- InGaZnO4 in the amorphous phase, O atom (bonded to 2 In, 1 Ga and 1 Zn; to 1 In, 1 Ga and 1 Zn without the defect; 2.21 Å from the defect) at an O vacancy (charge +2; the missing O was bonded to 1 In, 2 Ga and 1 Zn; nearest metals Ga at 2.2 Å, Ga at 2.2 Å, In at 2.3 Å, Zn at 2.7 Å and In at 3.3 Å): DFT-r2SCAN (remark: not checked against measurements; a learned potential made the glass; without the cell's charged background, about 0.2 eV higher per unit of positive charge; with the core hole its sign may differ) initial-state ΔBE(O 1s) vs. the O mean in the defect-free film 0.44 eV, initial-state ΔBE(O 1s) vs. the same atom without the defect 0.43 eV
- interstitial B at the coincidence interface of C54 TiSi2(001) with Si-terminated 3C-SiC(111), most stable site, one solute atom per 0.59 nm², matched at 3:7 surface cells, rotated by 10.7°, SiC strained by 1.6% and 1%, with a the shortest axis and c the longest: DFT-r2SCAN (remark: an idealized interface, with no sites tried inside the SiC) minimum B-Si distance from the solute 1.93 Å, minimum B-Ti distance from the solute 2.44 Å, q_Bader of the B solute -2.47 e, Voronoi atomic volume of segregated B 10.0 Å^3